Simulation summary

am-HfO2 with a surface F concentration of 6.7 at./nm², Mo atom (bonded to 6 F, and to O of the surface) of intact adsorbed MoF6, areal coverage of 0.84 per square nanometer
functional: r²SCAN ΔSCF on r²SCAN+rVV10 geometries
remark: its lab check passed, but had no case like this; one small patch, and a learned potential made the glass; the surface is metastable, as it has a lower form; its calibration, in a metal, may not carry over; a bond of the surface opens; less sure, as electrons probably drifted into a level that the hole pulls down; functionals disagree widely; less sure for a transition metal in a compound
BE(Mo 3d5/2) relative to E_vac of the surface prior to adsorption (single-line experimental calibration): 240.22 eV

Si(110):H (1 H per top Si), etch step (*Si)(*SiH)SiBr2 + Br2(g) → (*Si)SiBr3 + *SiHBr (Br2 breaking the Si-Si chain bond; once the site has reacted with 1 HBr), cell area 1.25 nm²
functional: r²SCAN+rVV10
remark: its k-points omit Γ, so the gap may be too wide
highest occupied level of the slab relative to the vacuum level before reaction: -5.57 eV
E_LUMO (slab, before reaction, vs. vacuum): -3.58 eV

In-doped antipolar orthorhombic Pbca HfO2 with 6.25% In on the cation sites and 1.56% charge-compensating O vacancies on the O sites, epitaxially strained to the (001) plane of the polar phase at 0% biaxial strain, in its own lowest-energy orientation, single Hf30In2O63 SQS
functional: r²SCAN+rVV10
volume per cation: 33.16 Å^3
σ_∥ (mean in-plane stress, tensile positive): 1.2 GPa

otherwise bare GaAs(110), reaction H* + H* → H2(g) (recombinative desorption) at two bonded surface atoms (In-H and As-H), 1.35 nm² supercell
functional: rev-vdW-DF2//r²SCAN+rVV10
remark: r2SCAN+rVV10 missed its lab check on barriers; a higher saddle may lie on the way
activation barrier: 1.33 eV
backward barrier from the adsorbed products: 1.55 eV

amorphous In-Zn-O with In:Zn = 1:5, In atom (bonded to 5 O; to 4 O without the defect; 2.91 Å from the defect) at interstitial H (charge -1; as a hydroxyl; nearest metals Zn at 2.4 Å, Zn at 2.4 Å, In at 2.6 Å, Zn at 2.7 Å and In at 2.9 Å)
functional: LAK on r²SCAN geometries
remark: such values missed their lab check, which had only other elements; a learned potential made the glass; it may ionize in a larger cell; metals trap two of the electrons, and in HSE06 such forms are almost never as stable as charge +1; the sign means little, as η is near 1
quadrupole coupling constant C_Q of ¹¹⁵In: 244 MHz

bromellite (BeO), vacancy-assisted diffusion of substitutional Ni on Be sites, path: the lowest for long-range travel within one plane, charge -2
functional: r2SCAN meta-GGA
remark: a rival form or path lies close; the supercell may bias an open shell's anisotropy; not checked against measurements
diffusion barrier at -1.5% volume change under isotropic (hydrostatic) strain: 1.836 eV
diffusion barrier at +1.5% volume change under isotropic (hydrostatic) strain: 1.772 eV
diffusion barrier at -2% equibiaxial strain in the (001) plane: 2.068 eV
diffusion barrier at +2% equibiaxial strain in the (001) plane: 1.534 eV
activation energy for migration in the most favorable orientation, uniaxially stressed along [100] to -1% strain: 1.852 eV
activation energy for migration in the most favorable orientation, uniaxially stressed along [100] to +1% strain: 1.724 eV

oxygen-doped wurtzite Al0.75Sc0.25N (6.25% of the anion sites) with 2.08% compensating cation vacancies, -2% biaxially strained (0001) film, disorder represented by a single Al35Sc12N45O3 SQS, concerted polarization flip through the flat-layered hexagonal structure
functional: r²SCAN+rVV10
remark: not checked against measurements
polarization reversal barrier: 427.3 meV per formula unit
energy of the switched state referenced to the as-built state, dopants staying on the same sites: 11.1 meV per formula unit

wurtzite AlN (P63mc), Ga on Al's site next to Mg on Al's site, charge 0, spin 1/2, about Cs symmetry, nucleus: Al with 4 N at 1.88 to 1.89 Å, 2.89 Å from the atom with the most spin
functional: DD-PBE0 on HSE06 geometries
aluminum-27 nuclear quadrupole coupling eQV_zz/h: 1.29 MHz
Voronoi spin population of the atom: -0.005 electrons

interstitial H near the HfO2/In-terminated InP(001) interface, 1.3 Å into the InP from interface 2, the lower cation-terminated (001) face of InP against HfO2, bonded to 1 O at charge +1, bonded to 1 Hf + 1 In at charge -1
functional: r2SCAN meta-GGA
remark: one site in one model; shallow levels aren't counted; its depth differs with its charge
lowest-energy charge state over the entire InP bandgap: 1 e

HI(ads) on CH2CHCHCH2-precovered Mo(110) with a CH2CHCHCH2 areal density of 1.8 × 10^14 cm⁻², supercell area of 1.12 nm²
functional: r²SCAN+rVV10//rev-vdW-DF2
remark: the same calculation in rev-vdW-DF2 missed its lab check on clean surfaces; an adsorbed state may be short-lived; the layer has a lower arrangement that the search missed
ΔE_ads relative to the clean surface (positive = weaker adsorption): 0.07 eV

Ge-doped Zn2SnO4 (P4122), 12.5% Ge_Sn, 1.5×10²¹ cm⁻³, periodic neutral impurities, r2SCAN lattice of the undoped host, spin-orbit coupling neglected
functional: HSE06 on r²SCAN geometries
remark: not checked against measurements
shift of the valence band maximum on doping, referenced to the host atomic cores: 0.015 eV
Bloch character retained by the valence band edge: 98 %
percentage contribution of germanium to the valence band maximum (VBM): 0.0 %
doping-induced conduction band edge shift (aligned at the host cores): -0.010 eV
unfolded spectral weight of the conduction band minimum: 100 %
germanium character of the conduction band edge: 2.9 %

rhodium (100) surface with adsorbed NH3, supercell area of 1.16 nm²
functional: harmonic free energies on r²SCAN+rVV10//rev-vdW-DF2
remark: rough, and ignores reactions
equilibrium adlayer density at 200 °C in 10 Pa NH3: 0.9 per nm²
equilibrium adlayer density at 300 °C in 10 Pa NH3: 0.0 per nm²
equilibrium adlayer density at 400 °C in 10 Pa NH3: 0.0 per nm²

GaSb (F-43m) with Be on 1.56% of the Ga sites (2.7×10²⁰ cm⁻³), periodic array of neutral dopants, at the undoped r2SCAN+rVV10 lattice, no spin-orbit coupling
functional: LAK on r²SCAN geometries
remark: the same calculation in HSE06 missed its lab check
optical bandgap increase with E_F lowered rigidly in the undoped host bands to give the same hole count: 0.319 eV
rigid-band optical mass of the undoped host at the same hole density: 0.310 m_0
unscreened plasma energy of the undoped host in the rigid-band approximation at the same hole concentration: 1.10 eV

splitting of surface-bound SiH2I2 into adsorbed SiHI2 and one hydrogen adatom on the silicon-terminated (10-12) face of TaSi2 precovered with 6.5 iodine atoms per square nanometer, supercell area of 1.53 nm²
functional: rev-vdW-DF2
remark: this method missed its lab check on clean surfaces' barriers; the surface itself rearranges; the layer rearranges into a higher form than its reference, and a lower one may exist; the barrier may be far too high, as the path may not begin at the reactant's lowest pose; the search may have missed a lower arrangement of the layer; a lower path, on which other bonds change too, may exist
E_TS − E(separately adsorbed products): 1.49 eV

shorted MIM capacitor with a wurtzite Al0.67Sc0.33N(0001) dielectric and W(110) electrodes, 8 cation planes thick, ordered alloy with zigzag chains of the rarer cation, bcc W strained to fit the film, abrupt single-domain model, with 2/3 N added for each outermost cation at its top interface, polarized toward the top interface, at the interface that the polarization points toward
functional: r²SCAN+rVV10
remark: not checked against measurements
distance between the film's outermost cation plane and the first electrode plane: 3.02 Å
buckling of the first electrode layer: 0.14 Å
net Bader charge on the half of the electrode adjacent to the interface: 5.77 e/nm²
mean N Bader charge (outermost N sites of the film): -1.94 e
signed distance from the film's outermost cation plane to its outermost nitrogen atom (outward positive): 1.77 Å

amorphous indium gallium zinc oxide with an atomic ratio of In:Ga:Zn = 2:1:2, O atom (bonded to 3 In at 2.07 to 2.09 Å), defect-free, melt-quenched sample 5
functional: r²SCAN with semicore states
remark: such values missed their lab check; a learned potential made the glass
¹⁷O quadrupolar coupling constant C_Q: 3.25 MHz

amorphous indium gallium zinc oxide with an atomic ratio of In:Ga:Zn = 3:1:1, O atom (bonded to 2 In and 1 Ga at 1.84 to 2.19 Å), defect-free, melt-quenched sample 8
functional: r²SCAN with semicore states
remark: such values missed their lab check; a learned potential made the glass
¹⁷O quadrupolar coupling constant C_Q: 4.63 MHz

B_Ge + H near the GeO2/Ge(001) interface, z = 3.6 Å into Ge, with z = 0 at interface 1
functional: HSE06 hybrid DFT
remark: one site in one model
M_tot (spin) for charge state -1: 1 Bohr magnetons
Hirshfeld spin moment of the Ge atom carrying the most spin, charge state -1: 0.39 Bohr magnetons

CH3CH2OH* + F* → CH3CH2O* + HF* on Ru(0001) (11.8 F/nm² precoverage), supercell area of 1.02 nm²
functional: RPBE//rev-vdW-DF2
remark: not checked against measurements; an adsorbed state may be short-lived
reaction energy at infinite separation of the adsorbed species: 0.28 eV

interstitial O near the interface of Si2N2O on Si(001), 2.6 Å into the amorphous Si2N2O from interface 2, bonded to 3 Si at charge 0, bonded to 3 Si at charge -2, Fermi level at the VBM of Si, against O2 molecules
functional: HISS
remark: one site in one model; not checked against measurements
formation energy of the 0 charge state: -3.15 eV
formation energy of the -2 charge state: 1.11 eV

amorphous Ga-Zn-O with Ga:Zn = 1:1, Ga atom (with a share of the trapped electrons; neighbours O at 1.96, 1.97 and 1.97 Å; nearest metal Zn at 2.41 Å; 2.56 Å from the defect) at interstitial H (charge -1; as a hydroxyl; nearest metals Zn at 2.4 Å, Ga at 2.5 Å, Ga at 2.6 Å, Zn at 2.7 Å and Ga at 3.0 Å)
functional: HSE06 ΔSCF on r²SCAN geometries
remark: not checked against measurements; a learned potential made the glass; metals trap two of the electrons; includes a lasting rearrangement of the glass; without the cell's charged background, about 0.2 eV higher per unit of positive charge
gallium 2p core-level binding energy minus its mean value in the film without defects: -0.16 eV

Ir(C2H4)2(acac) adsorbed on the (111) facet of iridium precovered with 15.5 Zn per square nanometre, 1.61 nm² cell, acac: acetylacetonate
functional: r²SCAN+rVV10//rev-vdW-DF2
remark: the same calculation in rev-vdW-DF2 missed its lab check on clean surfaces; it may split as it lands; it binds differently on the clean surface
ΔE_ads relative to the clean surface (positive = weaker adsorption): 2.02 eV

amorphous In-Zn-O with In:Zn = 1:2, O atom (bonded to 1 In and 2 Zn; to 1 In and 3 Zn without the defect; 1.75 Å from the defect) at interstitial H (charge +1; as a hydroxyl; nearest metals Zn at 2.3 Å, Zn at 2.5 Å, Zn at 2.5 Å, In at 2.6 Å and Zn at 2.7 Å)
functional: HSE06 on r²SCAN geometries
remark: such values missed their lab check; a learned potential made the glass
¹⁷O quadrupolar coupling constant C_Q: 5.04 MHz

amorphous Ga-Zn-O with Ga:Zn = 1:2, Zn atom (bonded to 4 O; 3.99 Å from the defect) at an O vacancy (charge +2; the missing O was bonded to 1 Ga and 2 Zn; nearest metals Zn at 1.9 Å, Ga at 2.2 Å, Zn at 2.6 Å, Ga at 3.2 Å and Ga at 3.9 Å)
functional: LAK on r²SCAN geometries
remark: such values missed their lab check; a learned potential made the glass; includes a lasting rearrangement of the glass
C_Q(⁶⁷Zn): 20.5 MHz

Ga dangling bond (backed by two As and one O) with Si in place of the Ga near the interface of Al2O3 on Ga-terminated GaAs(001), distance into GaAs from interface 1: 0.7 Å (upper cation-terminated (001) face of GaAs, Al2O3 overlayer)
functional: HSE06 hybrid DFT
remark: one site in one model; the defect moves or rebonds away from this site
M_tot (spin) for charge state +2: 0.00 Bohr magnetons
nearest-neighbor distance of the Si atom, to O, charge state +2: 1.585 Å
net atomic charge on the Si atom from IAO population analysis, charge state +2: 0.96 e

aqueous cleavage of the Si-O bond of Si(OH)2-O in the ring Si(OH)2O(SiH2O)4 (a cluster model of SiO2) by two HF, associative mechanism, 3 additional explicit waters, preformed etchant complex at 1 mol/L
functional: r²SCAN-D4/SMD//B3LYP-D4
remark: this method missed its lab check
Gibbs energy change ΔG for forming the prereaction complex from the separated reactants at 25 °C: 16.2 kJ mol⁻¹
Gibbs free energy of the first transition state (Si-F bond formation and 2 H transfers) relative to the separated reactants at 25 °C: 44.2 kJ mol⁻¹
G_rel of the 1st intermediate (adduct, T = 25 °C, referenced to separated reactants): 29.4 kJ mol⁻¹
free energy of the hydrogen-transfer transition state TS2 with respect to the isolated reactants at 25 °C: 35.7 kJ mol⁻¹
G(INT2, adduct) − G(separated reactants) at 25 °C: 33.0 kJ mol⁻¹
relative free energy of the product complex (PC) at 25 °C, with the sum of the isolated reactants set to zero: 7.3 kJ mol⁻¹

amorphous indium gallium zinc oxide with an atomic ratio of In:Ga:Zn = 1:1:4, hydroxyl's O at interstitial H (charge -1; with two electrons trapped on metals)
functional: LAK on r²SCAN geometries
remark: such values missed their lab check; a learned potential made the glass; most sites may ionize in a larger cell; some sites aren't minima in HSE06; some sites include a lasting rearrangement of the glass; most sites are probably less stable than at charge +1
unsigned ¹⁷O QCC (C_Q), avg. of 26 sites: 5.54 MHz
¹⁷O C_Q magnitude (min of 26 sites): 2.90 MHz
unsigned ¹⁷O QCC (C_Q), max. over 26 sites: 8.04 MHz
¹⁷O C_Q magnitude std. dev. (1σ, 26 sites): 1.25 MHz
average magnitude of C_Q = e²qQ/h for ¹⁷O over the 5 sites with a bonding environment of 1 Ga and 2 Zn: 5.39 MHz
average magnitude of C_Q = e²qQ/h for ¹⁷O over the 3 sites with a bonding environment of 1 In and 1 Zn: 6.23 MHz

CoSi (P213), free-standing (100) nanofilm (thickness 1.75 nm), 32 atomic planes, top and bottom Co/Si-terminated and truncated 0.87 Å above the next Co/Si plane, ordered O adatoms on the top face at a coverage of 5.2 nm⁻², 300 K, in-plane transport along the less conducting <100> axis
functional: RPBE on rescaled r²SCAN geometries
remark: not checked against measurements
G_ball/W (ΔE_F = -0.2 eV): 4.88 G₀/nm
G_ball/W (ΔE_F = -0.1 eV): 4.13 G₀/nm
G_ball/W (ΔE_F = +0.1 eV): 3.87 G₀/nm
G_ball/W (ΔE_F = +0.2 eV): 3.92 G₀/nm

a-SiO2 (1.4 free OH nm⁻²), etch step (*O)3Si(OH) + HF(g) + H2O(g) → (*O)3SiF + H2O(g) + H2O(g) (HF replacing OH, with H2O as the proton's relay), initial coordination shell of the reacting Si: 4 O at 1.62, 1.63, 1.65 and 1.66 Å, scissile bond 1.62 Å, supercell area 1.45 nm²
functional: r²SCAN+rVV10
remark: this method missed its lab check on barriers; one patch of a glass that a learned potential made; one site of one small amorphous model; the surface is metastable, as it has a lower form
forward barrier from the adsorbed state: 0.61 eV
transition state energy E_TS referenced to the free reactants: -0.73 eV
backward barrier from the surface-bound products: 0.47 eV
overall energy barrier (largest increase from any state to a subsequent one, including desorption): 0.94 eV

a-InGaZnO4 terminated by OH at an areal density of 6.9 nm⁻², band of the bend of OH bonded to In and Zn (the lower in wavenumber of 2 such; one mode per cell) at the reacting site before the step O-H* + O-SiH2(NEt2)* → (O)2SiH2* + HNEt2 (earlier: SiH2(NEt2)2 binds at O-H and loses NEt2 as HNEt2), 1.2 nm² surface cell
functional: DFT (PBEsol)
remark: such values missed their lab check in r2SCAN+rVV10; one small patch, and a learned potential made the glass; less sure, as it couples to atoms that were held
ω_harm: 708 cm⁻¹

NbN (P-6m2), Nb-site Ni (NiNb)
functional: r2SCAN meta-GGA
Bader charge on Ni: 0.38 e
local magnetic moment on Ni: 0 Bohr magnetons
V_rel: -3.1 Å^3
minimum Ni-N distance: 2.13 Å
minimum Ni-Nb distance: 2.57 Å

TiAlN2 (I41/amd), P at a vacancy trap on the Al sublattice, P coordinated by 3 N, one Ti_Al antisite, vacancy formation included, P from PH3 releasing H2, removed Al referenced to elemental Al
functional: r²SCAN+rVV10 on rescaled r²SCAN geometries
remark: not checked against measurements
heat of solution without zero-point correction: 4.84 eV
heat of solution with the ZPE correction calculated in r2SCAN: 4.67 eV